Computed values

When WF6 adsorbed on hydroxylated monoclinic HfO2(-111), with 2.3 terminal OH and 2.3 bridging OH per nm² (coverage 0.76 per nm², intact) is calculated with RPBE-D3//r²SCAN+rVV10 (remark: not checked against measurements), the electronic adsorption energy ΔE$_{ads}$, exothermic negative is -1.28 eV. When the etch step (*Ge)(*Si)SiCl2 + HCl(g) → (*Si)SiCl3 + *GeH (HCl breaking the Si-Ge back bond; once the site has reacted with 1 Cl2) on Si$_{0.5}$Ge$_{0.5}$(100)-(2×1), with one Cl on each dimer atom (1.22 nm² surface cell) is calculated with HSE06-D3(BJ)//r²SCAN+rVV10 (remark: not checked against measurements; includes the strain of a crowded layer; one random arrangement of the alloy; other bonds change too), the reaction energy relative to the separated reactants is 0.47 eV. We ran r²SCAN+rVV10 on butanethiol adsorbed on amorphous Ta$_2$O$_5$ with 4.7 OH per 100 Å² of surface (1.27 nm² supercell) (remark: not checked against measurements; one patch of a glass that a learned potential made; the slab has a lower form) and found that its energy of molecular adsorption, with negative values meaning bound is -1.26 eV. We ran optB88-vdW//rev-vdW-DF2 on the CH$_3$N(C)CH$_2$CNCH$_3$ + O → CH$_3$N(C)CH$_2$CNCH$_2$ + OH reaction with all species adsorbed on Ni(111) (remark: not checked against measurements) and found that its energy of reaction with all species adsorbed separately is 0.69 eV. When *MoCl$_2$ → *MoCl + *Cl on Mo$_3$Si(110) (Si-terminated) is calculated with rev-vdW-DF2 (remark: this method missed its lab check), the forward barrier E$_a$,fwd, referenced to the adsorbed reactant is 0.35 eV. We ran DLPNO-CCSD(T)/CBS//B3LYP-D4 plus ωB97M-V/SMD solvation on the aqueous cleavage of the Si-O bond of Si(OH)2-O in the ring Si(OH)2O(Si(OH)2O) (a cluster model of strained SiO2) by HF (3 further explicit waters, etchant at 1 mol/L, associative path) (remark: this method missed its lab check) and found that its overall free-energy barrier ΔG‡ (25 °C, largest climb from the reactants or any earlier minimum) is 33.1 kJ mol⁻¹ and its per-bond log10 TST rate (rate in s⁻¹) for 1 M etchant at T = 25 °C is 7.0. We ran LAK on r²SCAN geometries on an H atom (neighbours Zn at 1.70 Å (which has 4 O), In at 2.30 Å (4 O); nearest O at 2.31 and 2.46 Å) at interstitial H (charge 0; as H on metal; nearest metals Zn at 1.7 Å, In at 2.3 Å, Zn at 2.5 Å, Ga at 2.6 Å and Ga at 3.2 Å) in amorphous 1:3:6 indium-gallium-zinc oxide (remark: a learned potential made the glass; the structure isn't a minimum in HSE06; this form is never the stable one in HSE06) and found that its isotropic hyperfine coupling a$_{iso}$(¹H) is 793 MHz, its ¹H A-tensor principal value (smallest by absolute value) is 791 MHz, its ¹H A-tensor principal value (middle by absolute value) is 792 MHz and its principal value of A(¹H) with the largest magnitude is 794 MHz. We ran DFT-PBEsol on wurtzite GaN with Mg on 8.33% of the cation sites and Sn on 8.33% of the cation sites (stress-free, one quasi-random Ga40Mg4Sn4N48 cell, single domain) (remark: not checked against measurements) and found that its piezoelectric coefficient e$_{33}$ is 0.94 C/m2, its piezoelectric coefficient e$_{31}$ is -0.48 C/m2, its piezoelectric coefficient e$_{15}$ is -0.33 C/m2 and its effective thin-film piezoelectric coefficient e$_{31}$,f is -0.74 C/m2. We ran DD-r²SCAN on a substitutional B atom neighboring an interstitial Cr atom in diamond cubic silicon (energetically preferred configuration in each charge state) and found that its relaxation volume in charge state 0 is -8.8 Å³, its dE_f/dε for biaxial strain in the (001) plane, tension positive, q = 0 is 69 meV/%, its rate of change of the formation energy with uniaxial-stress tensile strain along [110], q = 0, lowest value over orientations is 23 meV/% and its strain derivative of the defect formation energy for uniaxial stress along [110] (tensile strain positive), charge state 0, maximum over defect orientations is 42 meV/%. We ran RPBE-D3//r²SCAN+rVV10 on acetone adsorbed on diamond(100)-(2×1), with one H on each dimer atom (associative (non-dissociative) adsorption at 0.99 nm⁻²) (remark: not checked against measurements) and found that its electronic adsorption energy ΔE$_{ads}$, exothermic negative is -0.31 eV. When bis(ethylcyclopentadienyl)ruthenium adsorbed on a full inhibitor layer of bis(dimethylamino)dimethylsilane (bound by SiMe2(NMe2)2 → SiC6H17N2* + ½ H2; 2.0 per nm²), less one molecule per cell, on bare Mo(110) (1.54 nm² cell) is calculated with r²SCAN+rVV10 (remark: not checked against measurements), the energy of molecular adsorption, with negative values meaning bound is -2.11 eV. We ran r²SCAN+rVV10 on the antipolar Pbca phase of HfO$_2$ with Fe substituted on 12.5% of the cation sites and 3.12% of the O sites vacant for charge compensation (unstressed, disorder represented by a single Hf$_{28}$Fe$_4$O$_{62}$ quasirandom cell) (remark: not checked against measurements; an electronic state is unsure) and found that its short lattice constant of the pseudocubic cell is 4.982 Å, its intermediate-length cell edge in the pseudocubic setting is 5.017 Å and its largest of the three pseudocubic cell lengths is 5.210 Å.